Calculated properties

| compound | case | method | remark | result |
|---|---|---|---|---|
| amorphous Ga-Zn oxide (Ga:Zn = 1:5) | O atom (bonded to 1 Ga and 2 Zn; 2.58 Å from the defect) at an O vacancy holding one H (charge -1; as H on metal; the missing O was bonded to 1 Ga and 3 Zn; nearest metals Ga at 1.6 Å, Zn at 1.7 Å, Zn at 2.1 Å, Zn at 2.2 Å and Zn at 3.0 Å) | LAK on r²SCAN geometries | such values missed their lab check; a learned potential made the glass; it may ionize in a larger cell; metals trap two of the electrons, and in HSE06 such forms are almost never as stable as charge +1 | oxygen-17 quadrupolar coupling C_Q 4.61 MHz |
| gaseous FCN | name: cyanogen fluoride | binary-encounter-Bethe (BEB) theory on G0W0 levels//ωB97X-D3(BJ) | not checked against measurements | 15 eV total electron ionisation (EI) cross-section 0.152 Å²; 20 eV total electron ionisation (EI) cross-section 0.825 Å²; 30 eV total electron ionisation (EI) cross-section 2.11 Å²; 50 eV total electron ionisation (EI) cross-section 3.51 Å²; 70 eV total electron ionisation (EI) cross-section 4.03 Å²; 100 eV total electron ionisation (EI) cross-section 4.20 Å² |